BaCo3O6(10-1) slab (C2/m, #12), outermost layer 3 O, subsurface BaCo3
functional: r2SCAN+U
surface energy: 1.08 J/m²

beta-platinum dioxide(100) slab (Pnnm, #58), outermost layer O, subsurface Pt
functional: DFT (r2SCAN)
surface energy: 1.99 J/m²